First-principles data

According to DFT-r2SCAN, NaYZrS$_4$ in P2/m has a net magnetic moment μ of 0.0 Bohr magnetons per atom. At the r2SCAN+rVV10 level, Na$_2$ReBr$_6$ in P4$_2$/mnm shows a crystallographic density D$_x$ of 4.47 g/cm³ and an E$_{coh}$ of 3.12 eV atom⁻¹.